DFT results

ZnAl in P4/mmm, (110) surface, 9.9 Å film; SOGGA; work function 4.46 eV
Mg$_{2}$YAs$_{2}$, (11-20) film, around 11 Å in thickness, indices relative to the ordered structure's axes; DFT-LDA; work function 3.57 eV
Mg2Zn3Al2, (010) film, about 10 Å thick (on the ordered crystal's own axes), with Ag for the outermost Mg; BEEF-vdW (remark: doubtful); work function 4.55 eV
Zr3TaSe8 in C2/m, sheet, 1 layer; TM; work function 5.08 eV
Co4Ni, (110) film, about 8 Å thick ({210} on the underlying cubic axes), with Ru for the outermost Co; r²SCAN; work function 4.25 eV
SrIrBN in P4/nmm, (100) surface, 9.4 Å film; HSE12; work function 3.70 eV
YMnSiN, (100) film, about 7 Å thick (on the ordered crystal's own axes); GGA-PBEsol; work function 3.61 eV
Mg4Sn3 in Immm, (100) surface, 4.9 Å film; GGA-PBEsol; work function 3.90 eV